NbPt2 (space group Immm), (100) surface, 5.6 Å film; r²SCAN; surface energy: 2.35 J/m2
KGaSe2 (space group C2/c), (001) surface, 16.1 Å film; r²SCAN; surface energy: 0.34 J/m2
La5Pt2 (space group C2/c), (0 0 1)-oriented surface, 10.8 Å thick film; PET-OMAD-S (machine-learned potential); surface energy: 0.81 J/m2
Cs2TeCl4Br2 (space group I4/mmm), (1 0 0)-oriented surface, 11.3 Å thick film; GGA-PBEsol; surface energy: 0.08 J/m2
Pd2Ni (space group C2/m), (0 0 1)-oriented surface, 11.6 Å thick film; GGA-PBEsol; surface energy: 1.71 J/m2
Ta5Cu4Ge4 (space group I4/m), (1 0 1)-oriented surface, 10.3 Å thick film; GGA-PBEsol; surface energy: 2.39 J/m2
Bi2AsSe (space group R-3m), (11-20)-oriented surface, 10.2 Å thick film; HSE (remark: doubtful: it includes the strain energy of another functional's geometry); surface energy: 0.20 J/m2
CaTaIr (space group P4/nmm), (100) surface, 11.1 Å film; GGA-PBEsol; surface energy: 1.71 J/m2
SrInAlGe2 (space group P3m1), (11-20)-oriented surface, 8.7 Å thick film; PBEsol+D3 (remark: doubtful: it includes the strain energy of another functional's geometry); surface energy: 0.86 J/m2
TlF3 (space group Pnma), (1 0 0)-oriented surface, 8.8 Å thick film; GGA-PBEsol; surface energy: 0.73 J/m2
PbSnO3 (space group R-3c), (11-20) surface, 8.7 Å film; PET-MAD-S 1.6 (machine-learned potential); surface energy: 1.18 J/m2
LaPdGeP (space group P4/nmm), (100) surface, 12.5 Å film; r2SCAN+SOC (remark: doubtful: it includes the strain energy of another functional's geometry); surface energy: 1.21 J/m2